Computed values

Crystal & Space group & Method & Atomic volume [Å³/atom] \\
\hline
Mg4S2SeTe & Cm & MACE-MPA-0 (machine-learned potential) & 26.9 \\